Computed values

| formula | case | functional | remark | energy of the highest SnSe2 valence state with respect to the vacuum underneath the polar layer [eV] | conduction band offset ΔEc (SnSe2 minus polar layer) [eV] | ECB of SnSe2 on the vacuum scale (zero in the vacuum beneath the polar layer) [eV] |
|---|---|---|---|---|---|---|
| SnSe2 monolayer supported on a polar α-In2Se3-like In2S3 monolayer | 1×1 on 1×1 cells, the polar layer strained to fit, the polar layer's dipole away from SnSe2, which lies on its sixfold side | optB86b-vdW | not checked against measurements | -4.753 | 0.417 | -4.009 |